Computed values

amorphous SiO2 surface bearing 4.1 OH groups per nm², tris(methylcyclopentadienyl)yttrium adsorbed, 1.45 nm² cell by transition-state theory on HSE06-D3(BJ)//r2SCAN+rVV10 (remark: not checked against measurements; one patch of a glass that a learned potential made; the slab has a lower form) -> Arrhenius activation energy of molecular desorption at 250 °C 1.30 eV, 150 °C rate constant for desorption as the intact molecule, as log10(k/s⁻¹) 3.9, 250 °C rate constant for desorption as the intact molecule, as log10(k/s⁻¹) 6.9, 350 °C rate constant for desorption as the intact molecule, as log10(k/s⁻¹) 8.9, 450 °C rate constant for desorption as the intact molecule, as log10(k/s⁻¹) 10.3
0.25 ML O(hcp)/Ru(0001) in the (2×2) phase, tetrakis(dimethylamido)hafnium adsorbed on a full inhibitor layer of (dimethylamino)trimethylsilane (bound by SiMe3(NMe2) → SiC3H9* + C2H6N*; 1.1 per nm²), 1.76 nm² cell by transition-state theory on rev-vdW-DF2//r2SCAN+rVV10 (remark: not checked against measurements; with estimated vibrations) -> Arrhenius activation energy of molecular desorption at 250 °C 0.74 eV, 150 °C rate constant for desorption as the intact molecule, as log10(k/s⁻¹) 10.3, 250 °C rate constant for desorption as the intact molecule, as log10(k/s⁻¹) 12.0
TiN(111), with a full layer of O in the places of the next N, and H on one O in three, tetrakis(tert-butoxo)hafnium adsorbed, 1.62 nm² cell by transition-state theory on optB88-vdW//r2SCAN+rVV10 (remark: not checked against measurements; a lower, reacted state exists) -> Arrhenius activation energy of molecular desorption at 250 °C 1.74 eV, 150 °C rate constant for desorption as the intact molecule, as log10(k/s⁻¹) 5.6, 250 °C rate constant for desorption as the intact molecule, as log10(k/s⁻¹) 9.5, 350 °C rate constant for desorption as the intact molecule, as log10(k/s⁻¹) 12.2
bare Mo(110), tris(tert-butoxy)(hydroxy)silane adsorbed on a full inhibitor layer of aniline (bound by aniline → C6H6N* + ½ H2; 2.6 per nm²), 1.54 nm² cell by transition-state theory on rev-vdW-DF2//r2SCAN+rVV10 (remark: not checked against measurements; with estimated vibrations) -> Arrhenius activation energy of molecular desorption at 250 °C 0.73 eV, 150 °C rate constant for desorption as the intact molecule, as log10(k/s⁻¹) 11.0, 250 °C rate constant for desorption as the intact molecule, as log10(k/s⁻¹) 12.7
amorphous HfO2 surface bearing 6.7 OH groups per nm², ZrCl4 adsorbed on a full inhibitor layer of (dimethylamino)trimethylsilane (bound by SiMe3(NMe2) + H* → SiC3H9* + C2H7N; 2.5 per nm²), less one molecule per cell,, 1.19 nm² cell by transition-state theory on r2SCAN+rVV10 (remark: not checked against measurements; one patch of a glass that a learned potential made; with estimated vibrations) -> Arrhenius activation energy of molecular desorption at 250 °C 2.23 eV, log10 of the prefactor of molecular desorption in s⁻¹ at 250 °C 19.1, 150 °C rate constant for desorption as the intact molecule, as log10(k/s⁻¹) -7.5, 250 °C rate constant for desorption as the intact molecule, as log10(k/s⁻¹) -2.4, 350 °C rate constant for desorption as the intact molecule, as log10(k/s⁻¹) 1.0
bare W(110) surface, HfCl4 adsorbed on a full inhibitor layer of phenylphosphonic acid (bound by PhPO3H2 → PC6H6O3* + ½ H2; 2.0 per nm²), 1.48 nm² cell by transition-state theory on r2SCAN+rVV10 (remark: not checked against measurements; with estimated vibrations) -> Arrhenius activation energy of molecular desorption at 250 °C 1.45 eV, log10 of the prefactor of molecular desorption in s⁻¹ at 250 °C 18.3, 150 °C rate constant for desorption as the intact molecule, as log10(k/s⁻¹) 1.0, 250 °C rate constant for desorption as the intact molecule, as log10(k/s⁻¹) 4.3, 350 °C rate constant for desorption as the intact molecule, as log10(k/s⁻¹) 6.6
bare Cu(111) surface, HfCl4 adsorbed on a full inhibitor layer of 1,3-diisopropylimidazol-2-ylidene (bound by IiPr → IiPr*; 1.3 per nm²), less one molecule per cell,, 1.48 nm² cell by transition-state theory on r2SCAN+rVV10 (remark: not checked against measurements; with estimated vibrations) -> Arrhenius activation energy of molecular desorption at 250 °C 1.52 eV, log10 of the prefactor of molecular desorption in s⁻¹ at 250 °C 16.8, 150 °C rate constant for desorption as the intact molecule, as log10(k/s⁻¹) -1.2, 250 °C rate constant for desorption as the intact molecule, as log10(k/s⁻¹) 2.2, 350 °C rate constant for desorption as the intact molecule, as log10(k/s⁻¹) 4.6